{"compound": "clean Ru(0001)", "system": "reaction [C2H5O]* + Ru(EtCp)2 → EtCp* + [C2H5O]Ru(EtCp) (Ru(EtCp)2 = bis(ethylcyclopentadienyl)ruthenium) at a full inhibitor layer of ethanol (bound by EtOH → C2H5O* + ½ H2; 5.7 per nm²), less one molecule per cell,, simulation cell cross-section 1.57 nm²", "method": "r²SCAN+rVV10", "remark": "not checked against measurements; from a constrained structure, not a true saddle", "transition-state energy relative to the separated reactants [eV]": 2.31, "activation barrier relative to the adsorbed state [eV]": 3.02}
{"compound": "amorphous TiO2 with 4.1 OH per nm²", "system": "reaction Ru(tmm)(CO)3 → Ru(tmm)(CO)2* + CO (Ru(tmm)(CO)3 = tricarbonyl(trimethylenemethane)ruthenium) at a full inhibitor layer of trimethoxy(propyl)silane (bound by Si(nPr)(OMe)3 + H* → SiC5H13O2* + CH4O; 2.0 per nm²), less one molecule per cell,, 1.46 nm² cell", "method": "optB88-vdW//r²SCAN+rVV10", "remark": "not checked against measurements; an unconfirmed saddle; one patch of a glass that a learned potential made", "transition-state energy relative to the separated reactants [eV]": 1.03, "activation barrier relative to the adsorbed state [eV]": 2.06, "ΔE‡ shift of the TS level by the inhibitor (inhibited − uninhibited, best site on each) [eV]": 0.31}
{"compound": "clean Mo(110)", "system": "reaction [CH3S]* + Mo(CO)6 → [CH3S]Mo(CO)5* + CO at a full inhibitor layer of methanethiol (bound by MeSH → CH3S* + ½ H2; 7.8 per nm²), less one molecule per cell,, simulation cell cross-section 1.54 nm²", "method": "optB88-vdW//r²SCAN+rVV10", "remark": "not checked against measurements; the top may be a constrained point on the way into the layer", "transition-state energy relative to the separated reactants [eV]": 0.53}
{"compound": "amorphous Al2O3 with 7.2 OH per nm²", "system": "reaction [C5HF6O2]* + MoCl5 → Cl* + [C5HF6O2]MoCl4 at a full inhibitor layer of hexafluoroacetylacetone (enol) (bound by Hhfac + OH* → C5HO2F6* + H2O; 2.7 per nm²), less one molecule per cell,, 1.11 nm² cell", "method": "HSE06-D3(BJ)//r²SCAN+rVV10", "remark": "not checked against measurements; from a constrained structure, not a true saddle; one patch of a glass that a learned potential made; the slab has a lower form; the true top may be higher", "transition-state energy relative to the separated reactants [eV]": 0.67, "activation barrier relative to the adsorbed state [eV]": 1.52}
{"compound": "amorphous Si3N4 surface with 4.3 NH2 nm⁻² and 4.3 NH nm⁻²", "system": "reaction Ru(tmm)(CO)3 → Ru(tmm)(CO)2* + CO (Ru(tmm)(CO)3 = tricarbonyl(trimethylenemethane)ruthenium) at a full inhibitor layer of benzenethiol (bound by PhSH + NH2* → C6H5S* + NH3; 3.4 per nm²), less one molecule per cell,, simulation cell cross-section 1.16 nm²", "method": "optB88-vdW//r²SCAN+rVV10", "remark": "not checked against measurements; an unconfirmed saddle; its edge-sharing tetrahedra may be unusually reactive; one patch of a glass that a learned potential made; the slab has a lower form", "transition-state energy relative to the separated reactants [eV]": 1.36, "activation barrier relative to the adsorbed state [eV]": 2.06, "ΔE‡ shift of the TS level by the inhibitor (inhibited − uninhibited, best site on each) [eV]": 0.66}
{"compound": "hydroxylated m-ZrO2(-111) surface (4.5 bridging OH/nm²)", "system": "reaction [C2H3O2]* + Ru(tmm)(CO)3 → [C2H3O2]Ru(tmm)(CO)2* + CO (Ru(tmm)(CO)3 = tricarbonyl(trimethylenemethane)ruthenium) at a full inhibitor layer of acetic acid (bound by AcOH + OH* → C2H3O2* + H2O; 4.5 per nm²), less one molecule per cell,, simulation cell cross-section 1.33 nm²", "method": "rev-vdW-DF2//r²SCAN+rVV10", "remark": "not checked against measurements; an unconfirmed saddle", "transition-state energy relative to the separated reactants [eV]": 1.33, "activation barrier relative to the adsorbed state [eV]": 2.06}
{"compound": "pristine TiN(100)", "system": "reaction Mo(PhEt)2 → C16H19Mo* + H* (by C-H scission, on the surface's metal atoms; Mo(PhEt)2 = bis(ethylbenzene)molybdenum) at a full inhibitor layer of trimethoxy(propyl)silane (bound by Si(nPr)(OMe)3 → SiC5H13O2* + CH3O*; 1.7 per nm²), simulation cell cross-section 1.78 nm²", "method": "rev-vdW-DF2//r²SCAN+rVV10", "remark": "not checked against measurements; an unconfirmed saddle", "transition-state energy relative to the separated reactants [eV]": 1.72, "activation barrier relative to the adsorbed state [eV]": 2.20, "ΔE‡ shift of the TS level by the inhibitor (inhibited − uninhibited, best site on each) [eV]": 1.53}
{"compound": "a-SiO2 (4.1 OH/nm²)", "system": "reaction O-H* + HfCl4 → O-HfCl3* + HCl at a full inhibitor layer of acetic acid (bound by AcOH + OH* → C2H3O2* + H2O; 3.4 per nm²), less one molecule per cell,, simulation cell cross-section 1.45 nm²", "method": "rev-vdW-DF2//r²SCAN+rVV10", "remark": "not checked against measurements; one patch of a glass that a learned potential made; the slab has a lower form", "transition-state energy relative to the separated reactants [eV]": -0.27, "activation barrier relative to the adsorbed state [eV]": 0.74, "ΔE‡ shift of the TS level by the inhibitor (inhibited − uninhibited, best site on each) [eV]": 0.20, "adsorbed-product state energy with respect to the isolated reactants [eV]": -0.55, "overall reaction energy, separated reactants to separated products [eV]": -0.32}